ω-WB₂ by r2SCAN meta-GGA => energy of formation -0.33 eV/atom
Sn₂Nb₂Se₄Cl₃ (R3) by optB86b-vdW => energy of formation -0.95 eV/atom
Hf₂SnO₅ (P1̄) by r2SCAN meta-GGA => energy of formation -3.07 eV/atom
TiCoPtGa (F-43m) by r2SCAN meta-GGA => energy of formation -0.72 eV/atom
Ca(BF₄)₂ (I4̄m2) by r2SCAN meta-GGA => energy of formation -3.44 eV/atom
Ta₂Re₅GeB₂ (P4/mbm) by r2SCAN meta-GGA => energy of formation -0.28 eV/atom
GaV₂O₄ spinel (Fd3̄m) by r2SCAN meta-GGA => energy of formation -2.42 eV/atom
Li2IrO3 (P-1) by r2SCAN meta-GGA => energy of formation -1.56 eV/atom